DFT results

Q: What does HSE06 on r2SCAN+rVV10 geometries give for polar orthorhombic (Pca21) Hf0.5Zr0.5O2 with Al on 6.25% of the cation sites and compensating vacancies on 1.56% of the O sites ((111) film at -2% biaxial strain, one quasi-random Hf15Zr15Al2O63 cell, lowest unconstrained path found for polarization reversal in 32 formula units) (remark: the polar phase is strongly distorted)?
A: The calculated band-gap energy (at the transition state) is 5.40 eV.

Task: estimate the RPBE on rescaled PBEsol geometries result for an isolated [110] nanowire with a diameter of 0.93 nm, made of CoAl (cobalt aluminide) (Pm-3m) (Al12Co12 per period, 24 atoms in total) (remark: this method missed its lab check on elements' work functions).
Answer: workfunction ϕ 4.13 eV

Q: What does HSE06 on r2SCAN geometries give for an extra In atom in amorphous SiO2 with one OH group per six Si (ground-state site in each structural model, averaged over models) (remark: not checked against measurements; the glass is a bond-switching model)?
A: The (3+/+) level relative to the valence band maximum is 1.11 eV and the (+/0) level relative to the valence band maximum is 6.13 eV.

Q: What does DFT (r2SCAN) give for an O atom (bonded to 1 Ga and 2 Zn; 3.05 Å from the defect) at an O vacancy holding one H (charge +1; as H on metal; the missing O was bonded to 2 In and 2 Zn; nearest metals Zn at 1.9 Å, In at 2.1 Å, In at 2.5 Å, Zn at 3.0 Å and Ga at 3.4 Å) in amorphous multicomponent oxide with In, Ga and Zn cations in a mole ratio of 1:1:2 (remark: not checked against measurements; a learned potential made the glass; without the cell's charged background, about 0.2 eV higher per unit of positive charge; with the core hole its sign may differ)?
A: The O 1s binding energy shift without final-state effects, relative to the O average in the defect-free film is -0.64 eV and the O 1s binding energy shift in the initial-state approximation, relative to the same atom without the defect is 0.02 eV.